DFT results

When BaPdAgSb2 (P4/nmm, #129) is calculated with GGA-PBEsol, the density of states within about 0.4 eV of the Fermi level is 0.342 states/eV per atom.

When Zr3AlB (Pm-3m) is calculated with r²SCAN, the density of states within about 0.4 eV of the Fermi level is 0.487 states/eV per atom.

We ran rev-vdW-DF2 on SnTe2 (P-3m1, #164) and found that its density of states within about 0.4 eV of the Fermi level is 0.596 states/eV per atom.

When CdHgTe2 (P4/mmm, #123) (1 + 1 superlattice) is calculated with r²SCAN, the density of states within about 0.4 eV of the Fermi level is 0.423 states/eV per atom.